N vacancy near the interface of SiO2 on Si3N4 (model 2), 2.2 Å into the amorphous Si3N4 from interface 2, at a site bonded to 3 Si by HSE06 (remark: one site in one model; not converged with the cell's size; this method missed its lab check) → +3/+1 CTL referenced to the VBM of amorphous Si3N4 1.41 eV, depth of the (+3/+1) defect level below the conduction band edge of amorphous Si3N4 3.03 eV, +3/+1 CTL referenced to the VBM of amorphous SiO2 4.03 eV, depth of the (+3/+1) defect level below the conduction band edge of amorphous SiO2 3.44 eV